crystal & system & functional & remark & ionization potential [eV] \\
\hline
cadmium manganese chloride (CdMnCl4) & atomically thin sheet & HSE & - & 7.84 \\
MoSeTe & sheet & GGA-PBE & doubtful & 5.50 \\
ordered InSe0.5S0.5 & atomically thin sheet & PBE+D3 & doubtful & 6.27 \\
GaInSSe & atomically thin sheet & DFT-LDA & - & 5.92 \\
Hf4P2TeSe3Cl2 & atomically thin sheet & r²SCAN & doubtful & 5.20 \\
TiSSe & atomically thin sheet, at the lattice parameters of SnSSe & GGA-PBEsol & doubtful & 5.69 \\
cadmium oxide (CdO) & atomically thin sheet & SCAN & - & 4.42 \\
molybdenum sulfide (MoS2) & atomically thin sheet & GGA-PBE & - & 5.92 \\
Bi2Se2Te & atomically thin sheet & r²SCAN & doubtful & 6.22 \\
zirconium sulfide (ZrS2) & atomically thin sheet & r²SCAN & - & 6.81 \\
ordered WSe1.5Te0.5 & atomically thin sheet, biaxial in-plane strain ε = +1% & GGA-PBE & doubtful & 5.22 \\
aluminum sulfide (AlS) & atomically thin sheet & HSE06@PBE & - & 5.85 \\
zinc aluminum selenide (ZnAl2Se4) & atomically thin sheet & GGA-PBEsol & - & 4.69 \\
bismuth sulfide (Bi2S3) & atomically thin sheet, at the lattice parameters of Bi2Se3 & HSEsol & - & 7.07 \\
ScGe2SbS5 & atomically thin sheet, uniaxially strained by -2% along a shortest lattice vector & GGA-PBE & doubtful & 6.39 \\
ordered W0.5Mo0.5Te2 & atomically thin sheet & GGA-PBE & - & 4.80 \\
molybdenum telluride (MoTe2) & atomically thin sheet & HSE & - & 5.19 \\
ordered Hf0.5Zr0.5Se2 & atomically thin sheet, biaxial in-plane strain ε = +1.6% & HSE06@PBE & - & 6.07 \\
In3GaSe3S & sheet, +2.4% biaxial strain in its plane & GGA-PBE & doubtful & 5.82 \\
HfZrSeS3O2 & sheet, +2% biaxial strain in its plane & HSEsol & doubtful & 6.15 \\
copper aluminum telluride (CuAlTe2) & atomically thin sheet, +6% in-plane uniaxial strain perpendicular to the shortest lattice vector & HSEsol & - & 5.11 \\
CoNiBr4 & sheet, +2.25% biaxial strain in its plane & HSE & - & 7.58 \\
lead sulfide (PbS) & atomically thin sheet & GGA-PBE & doubtful & 6.86 \\
Sn3PbO4 & sheet, +1.6% uniaxial strain in its plane, at right angles to a shortest lattice vector, other dimensions held & optB86b-vdW & doubtful & 5.52 \\
ordered In0.5Ga0.5S & atomically thin sheet & HSE06@PBE & doubtful & 6.71 \\
SnGeSeTe & sheet, +1.6% uniaxial strain in its plane, at right angles to a shortest lattice vector & GGA-PBE & doubtful & 3.90 \\
aluminum selenide (AlSe) & atomically thin sheet, uniaxially strained by +1.5% along a shortest lattice vector & DFT-LDA & - & 5.15 \\
GeSb2Se4 & sheet, +1% uniaxial strain in its plane, at right angles to a shortest lattice vector & rev-vdW-DF2 & doubtful & 5.06 \\
GeS & atomically thin sheet, biaxial in-plane strain ε = -1% & HSE06@PBE & - & 5.30 \\
lead oxide (PbO) & atomically thin sheet & GGA-PBEsol & - & 4.82 \\
ordered Sn0.5Ge0.5Se2 & atomically thin sheet & GGA-PBEsol & - & 5.74 \\
ZrHf2S2Se4 & atomically thin sheet & DFT-LDA & - & 5.92 \\